First-principles data

| formula | case | method | remark | ¹¹⁵In C_Q [MHz] | EFG tensor asymmetry |
|---|---|---|---|---|---|
| amorphous In-Zn mixed oxide with a molar In-to-Zn ratio of 5:1 | In atom (bonded to 5 O; 2.69 Å from the defect) at interstitial H (charge -1; as a hydroxyl; nearest metals In at 2.6 Å, In at 2.6 Å, In at 2.7 Å, Zn at 2.9 Å and In at 2.9 Å) | r²SCAN | such values missed their lab check, which had only other elements; a learned potential made the glass; it may ionize in a larger cell; metals trap two of the electrons, and in HSE06 such forms are almost never as stable as charge +1; includes a lasting rearrangement of the glass | 117 | 0.60 |